First-principles data

| formula | space group | system | method | chemical isomer shift of tin relative to SnO2 or CaSnO3 [mm/s] | Mössbauer quadrupole splitting of tin [mm/s] | Vzz(Sn) [×10²¹ V/m²] | η of the EFG at Sn |
|---|---|---|---|---|---|---|---|
| monoclinic Fr2SnPoS2 | C2/m, monoclinic | 119Sn Mössbauer parameters | r²SCAN+rVV10 | 1.57 | 1.35 | -14.7 | 0.83 |